First-principles data

DFT-r2SCAN predicts that Ba<sub>3</sub>LaRhO<sub>6</sub> in R-3c, rhombohedral has an electron density-of-states effective mass of 6.5 m_e, a N<sub>c</sub> at 300 K of 4.1e+20 cm⁻³, an energy separation between the two lowest conduction bands of 0.03 eV, an effective mass (holes) of 5.0 m_e, a m<sub>dh</sub>* of 8.6 m_e and a N<sub>V</sub> (300 K) of 6.3e+20 cm⁻³.
r2SCAN+rVV10 gives CsKLi4Sb2 in Pmm2 a V<sub>zz</sub> at the Cs nucleus of -4.67 ×10²¹ V/m², an asymmetry parameter of the electric field gradient at Cs of 0.87, an absolute value of the nuclear quadrupole coupling constant of cesium of 0.388 MHz, a maximum cesium nuclear quadrupole resonance (NQR) frequency of 0.076 MHz, a V<sub>zz</sub> at the K nucleus of -0.92 ×10²¹ V/m² and an asymmetry parameter of the electric field gradient at K of 0.37.
DFT-r2SCAN predicts that La<sub>4</sub>Rh<sub>2</sub>Au<sub>5</sub> in P2/m, monoclinic has a smallest rhodium–rhodium separation d<sub>min</sub> of 2.70 Å, a Rh–Au nearest-neighbor distance of 2.72 Å, a smallest gold–gold separation d<sub>min</sub> of 2.79 Å and a La–Rh nearest-neighbor distance of 2.88 Å.
DFT-r2SCAN gives Rh₆Si₄U in P6̄m2 a 6d-projected local density of states at the Fermi level per eV per uranium atom of 0.29, a 5f-projected local density of states at the Fermi level per eV per uranium atom of 0.68, a 4d-projected local density of states at the Fermi level per eV per rhodium atom of 0.30 and a 3p-projected local density of states at the Fermi level per eV per silicon atom of 0.13.
r2SCAN+rVV10 predicts that BaIn<sub>2</sub>P<sub>2</sub> in P2/m, monoclinic has an energy above the ground-state hull of 0.0 meV atom⁻¹, a cohesive energy of 3.70 eV atom⁻¹ and a density of 5.18 g/cm3.
DFT-r2SCAN gives Sc<sub>7</sub>Rh<sub>2</sub>Bi<sub>2</sub> in Imm2, orthorhombic a Sc 3d PDOS per atom integrated over occupied states of 1.8, a DOS-weighted average of E − E<sub>F</sub> over occupied Sc 3d states of -1.70 eV, a Rh 4d PDOS per atom integrated over occupied states of 8.4, a DOS-weighted average of E − E<sub>F</sub> over occupied Rh 4d states of -2.85 eV, a Bi 6s PDOS per atom integrated over occupied states of 1.7 and a DOS-weighted average of E − E<sub>F</sub> over occupied Bi 6s states of -11.42 eV.
DFT-r2SCAN predicts that Y<sub>2</sub>NiIr<sub>3</sub>Si<sub>4</sub> in P-4m2, tetragonal has a stiffness coefficient c<sub>11</sub> of 244 GPa, a stiffness coefficient c<sub>12</sub> of 119 GPa, a stiffness coefficient c<sub>13</sub> of 154 GPa, a stiffness coefficient c<sub>33</sub> of 264 GPa, a stiffness coefficient c<sub>44</sub> of 75.8 GPa and a stiffness coefficient c<sub>66</sub> of 41.5 GPa.
r2SCAN+SOC predicts that TlInF3 in I4/mmm has a spin-splitting energy ΔE (VB) of 0.00 meV, a valence-band linear Rashba/Dresselhaus spin-splitting coefficient of 0.00 eV Å, a SOC-induced conduction-band spin splitting of 0.00 meV and a spin-splitting strength α in the conduction band of 0.00 eV Å.